DFT results

[r2SCAN meta-GGA] trigonal Ac3Al4Si6 (space group P-3m1, no. 164): closest Si–Si contact distance = 2.46 Å, shortest Al–Si distance = 2.53 Å, shortest Ac–Si distance = 3.21 Å
[r²SCAN+rVV10] orthorhombic La2Te4SeS (space group Amm2, no. 38): shortest La–S distance = 2.94 Å, shortest La–Se distance = 2.98 Å, closest Te–Te contact distance = 3.03 Å
[r²SCAN+rVV10] orthorhombic SnCl4·2H2O (space group Pbcn, no. 60): shortest O–H distance = 0.98 Å, shortest H–Cl distance = 2.16 Å, shortest Sn–O distance = 2.17 Å, shortest Sn–Cl distance = 2.35 Å
[r2SCAN meta-GGA] orthorhombic V3Cr (space group Immm, no. 71): shortest V–Cr distance = 2.48 Å
[r2SCAN meta-GGA] SrMgPdGe2 (space group I-4m2): closest Ge–Ge contact distance = 2.51 Å, shortest Mg–Ge distance = 2.65 Å, shortest Pd–Ge distance = 2.65 Å, shortest Sr–Ge distance = 3.30 Å
[r2SCAN meta-GGA] rhombohedral FeTi3Te6 (space group R-3, no. 148): shortest Fe–Te distance = 2.78 Å, shortest Ti–Te distance = 2.78 Å
[r2SCAN meta-GGA] orthorhombic Pt7Zn12 (space group Pbam, no. 55): shortest Pt–Zn distance = 2.59 Å, closest Zn–Zn contact distance = 2.59 Å
[r²SCAN+U] monoclinic Ba2Cu5F14 (space group C2/c, no. 15): shortest Cu–F distance = 1.87 Å, shortest Ba–F distance = 2.63 Å